First-principles data

* Ga2AlBN4 (space group P-42m): SCAN+rVV10 CBM effective mass 0.28 m_e
* Ga4Al3N7 (space group R3m): HISS CBM effective mass 0.36 m_e
* Sr$_{2}$Se$_{3}$S$_{3}$ (space group No. 1): PBEsol (remark: doubtful) CBM effective mass 0.42 m_e
* Cs2K2BeAs2 (space group R-3m): PBEsol CBM effective mass 0.27 m_e
* La$_{2}$O$_{2}$Te (space group No. 164): PBEsol+SOC CBM effective mass 0.69 m_e
* Ba$_{2}$HFCl$_{2}$ (space group No. 115): AM05 CBM effective mass 0.59 m_e
* ScCuSSe (space group No. 156): HSE06 CBM effective mass 0.89 m_e
* OsRuP$_{4}$ (space group No. 10): PBEsol CBM effective mass 0.78 m_e
* NaZrPO5 (space group C2/c): LDA CBM effective mass 1.34 m_e
* MgZnHfO$_{4}$ (space group No. 74): PBEsol CBM effective mass 0.36 m_e
* Sr$_{4}$OSe$_{3}$ (space group No. 166): r²SCAN CBM effective mass 0.42 m_e
* Sc$_{2}$Te$_{3}$ (space group No. 11): r²SCAN CBM effective mass 0.64 m_e